compound; symmetry; expt.; method; remark; compression modulus [GPa]
Sn3SiGe4; P-43m; -; PET-OMat-S (machine-learned potential); -; 50
CdGeBi2; P-4m2; -; LDA; -; 48
Ga4SbP3; P-43m; -; PET-OMat-S (machine-learned potential); -; 64
Mg2CdZnS3O; Pm; -; PBEsol; -; 73
Ga4As3N; P-43m; -; PBEsol; -; 84
SnSiGe2; P-4m2; -; LDA; -; 69
rock-salt tin(II) sulfide; -; SnS (alpha): bulk modulus 36.6 GPa; SevenNet-0 (machine-learned potential); -; 53
Pd6Si2Ge; P-6; -; MACE-MPA-0 (machine-learned potential); -; 161
IrNiSi2; Pmc21; -; PET-OMat-S (machine-learned potential); -; 186
SrCa3Al6O13; R3m; -; SevenNet-l3i5 (machine-learned potential); -; 88
AlIn2Ga9N12; P31m; -; GFN1-xTB (tight binding); -; 95
zinc silicon nitride; P3m1; -; PET-MAD-S 1.6 (machine-learned potential); -; 185
MnCoNi2; Pmmm; -; MEAM (force field); not the ground state; 182
SiGe5N8; R-3m; -; PBE; -; 224
Lu2InSbO6; R3; -; PBE; -; 127
La2NiSnO6; P21/c; -; PBE; -; 140
Pb4TeS3; Pm-3m; -; PBEsol; -; 56
PdPtTe2; R3m; -; PET-OMAD-S (machine-learned potential); -; 73
InGa5P3As3; Cm; -; GFN1-xTB (tight binding); -; 65
Ga4Al2As3NP2; C2; -; PET-OMAD-S (machine-learned potential); -; 82
YInSc3N5; Cm; -; PET-MAD-S 1.6 (machine-learned potential); -; 176
Ga6N5As; P3m1; -; GFN1-xTB (tight binding); -; 84
Mg5HgSTeSe4; Cm; -; MACE-MPA-0 (machine-learned potential); -; 43
CeSnO4; I41/amd; -; PBE; -; 134